First-principles data

DFT-HSE06 predicts that a Zr atom occupying a Hf lattice site in polar orthorhombic hafnium(IV) oxide [Pca2₁] (charge -1, spin 1/2, about C1 symmetry, nucleus: O with 3 Hf at 2.12 to 2.24 Å and 1 Zr at 2.22 Å, 2.22 Å from the atom with the most spin) (remark: the electron may be partly the host's own) has an isotropic ¹⁷O hyperfine coupling a of -5.37 MHz, an axial ¹⁷O hyperfine coupling b (A∥ = a + 2b) of -5.45 MHz, a quadrupole coupling eQVzz/h of ¹⁷O of 1.26 MHz, a field-gradient asymmetry η of 0.81, a net spin on the atom (in its Voronoi cell) of 0.069 electrons and a net s spin on the atom (in its PAW sphere) of 0.001 electrons.
DFT-HSE06 gives Pb on Zr's site in monoclinic ZrO2 [P21/c] (charge -1, spin 1/2, about C1 symmetry, nucleus: O with 2 Zr at 1.99 to 2.10 Å and 1 Pb at 2.17 Å, 2.17 Å from the atom with the most spin) (remark: this charge is never the stable one) an isotropic ¹⁷O hyperfine coupling a of -60.8 MHz, an axial ¹⁷O hyperfine coupling b (A∥ = a + 2b) of -16.4 MHz, a quadrupole coupling eQVzz/h of ¹⁷O of -2.07 MHz, a field-gradient asymmetry η of 0.37, a net spin on the atom (in its Voronoi cell) of 0.099 electrons and a net s spin on the atom (in its PAW sphere) of 0.007 electrons.
r²SCAN on HSE06 geometries predicts that the Ge-Zn pair (Ge_Al–Zn_Al) in α-aluminum(III) oxide [R3̄c] (charge +1, spin 1/2, about C1 symmetry, nucleus: O with 3 Al at 1.87 to 1.94 Å and 1 Zn at 2.08 Å, 2.58 Å from the atom with the most spin) (remark: in a test radical the isotropic part was over 25% off the all-electron value) has an isotropic ¹⁷O hyperfine coupling a of -32.5 MHz and an axial ¹⁷O hyperfine coupling b (A∥ = a + 2b) of -30.2 MHz.
DFT-HSE06 gives the La-Ta pair (La_Hf–Ta_Hf) in ordered Hf₀.₅Zr₀.₅O₂ [Pc] (polar orthorhombic phase, Hf and Zr in alternate (001) planes, charge -1, spin 1/2, about C1 symmetry, nucleus: O with 1 Ta at 2.14 Å, 2 Zr at 2.15 to 2.26 Å and 1 Hf at 2.26 Å, 2.14 Å from the atom with the most spin) an isotropic ¹⁷O hyperfine coupling a of 1.83 MHz, an axial ¹⁷O hyperfine coupling b (A∥ = a + 2b) of -3.92 MHz, a quadrupole coupling eQVzz/h of ¹⁷O of 0.92 MHz, a field-gradient asymmetry η of 0.78, a net spin on the atom (in its Voronoi cell) of 0.043 electrons and a net p spin on the atom (in its PAW sphere) of 0.007 electrons.